Calculated properties

| compound | symmetry | system | functional | remark | result |
|---|---|---|---|---|---|
| BaYCuNiO5 | P4mm | - | r2SCAN | - | lattice constant a 3.835 Å; lattice constant c 7.433 Å |
| ScRhCuAl | F-43m | - | AM05 | - | density of states within about 0.4 eV of the Fermi level 0.557 states/eV per atom |
| CdSnPSb | I212121, no. 24 | substitutional Fe impurity at the Sn site, 1 out of 8 | HSE06 | doubtful: the moment doesn't fit the electron count, so bands are partly filled on this k-mesh | calculated gap between filled and empty levels 0.000 eV; net spin moment of the cell 4.25 μB; largest spin moment on one atom 3.631 μB |
| Na2Cd2AsP | P-4m2, no. 115 | - | WC | - | volume 22.3 Å³ per atom |
| NbRu6Al5 | Immm, no. 71 | - | PBEsol | - | elastic Debye temperature 507.7 K |
| Cd7HgO8 | Cmmm, no. 65 | - | N12 | doubtful: it includes the strain energy of another functional's geometry | energy of mixing from HgO and CdO in the Pnma structure 18.47 meV/atom |
| Fe9CoPt2 | P4/mmm | Ru substituting for Fe (site 1 of 4), 1 in 18 | r2SCAN | doubtful: it relaxed to a cell whose proportions differ from the given one's by over 8% | density of states within about 0.4 eV of the Fermi level 0.565 states/eV per atom; spin polarisation near the Fermi level -50.34 %; net spin moment of the cell 56.49 μB; largest spin moment on one atom 3.120 μB |
| ScHfIrRh | F-43m | neutral Hf-on-Rh antisite, 32-atom cell | r2SCAN | - | density of states within about 0.4 eV of the Fermi level 0.692 states/eV per atom |
| Fe3CoNi4 | R3m, no. 160 | - | r2SCAN | - | density of states within about 0.4 eV of the Fermi level 0.875 states/eV per atom; spin polarisation near the Fermi level -68.72 %; largest spin moment on one atom 2.912 μB |
| Mg2MnGaN4 | Pmn21, no. 31 | - | r2SCAN+rVV10 | - | largest spin moment on one atom 1.702 μB |
| NaCuBrI | P3m1 | (11-20) surface, 4.3 Å film | BEEF-vdW | doubtful: it includes the strain energy of another functional's geometry | surface energy 0.14 J/m² |
| Nb4IrPd3Si4 | Pm | - | vdW-DF2 | - | density of states within about 0.4 eV of the Fermi level 0.533 states/eV per atom |